First-principles data

the RPA on parting layers (on PBEsol's orbitals, with r2SCAN+D4's spacing and relaxation) gives α-GeSe [Pnma] an exfoliation energy per unit area at the RPA level of 28.5 meV/Å^2.

the RPA on parting layers (on PBEsol's orbitals, with vdW-DF3-opt2's spacing and relaxation) predicts that rhombohedral tungsten disulphide has an exfoliation energy per unit area at the RPA level of 21.9 meV/Å^2.

the RPA on parting layers (on PBEsol's orbitals, with r2SCAN+rVV10's spacing and relaxation) gives MgSnO2(OH)2 [C2/m] an exfoliation energy per unit area at the RPA level of 51.3 meV/Å^2.

the RPA on parting layers (on PBEsol's orbitals, with r2SCAN+rVV10's spacing and relaxation) gives vanadium antimonate [C2/c] an exfoliation energy per unit area at the RPA level of 29.4 meV/Å^2.